DFT results

crystal & system & theory & remark & net s spin on the atom (in its PAW sphere) [electrons] & net p spin on the atom (in its PAW sphere) [electrons] & net d spin on the atom (in its PAW sphere) [electrons] \\
\hline
a-InGaZnO4 (low density, 5.24 g/cc) & Ga atom (neighbours O at 1.82, 1.84 and 1.86 Å; nearest metal Zn at 3.13 Å; 1.84 Å from the defect) with the most spin in its sphere at an O vacancy (charge +1; the missing O was bonded to 1 Ga and 2 Zn; nearest metals Ga at 1.8 Å, Zn at 2.0 Å, Zn at 2.2 Å, Zn at 3.0 Å and Ga at 3.6 Å) & HSE06 on r2SCAN geometries & a learned potential made the glass; this form is never the stable one in HSE06 & 0.072 & 0.083 & 0.013 \\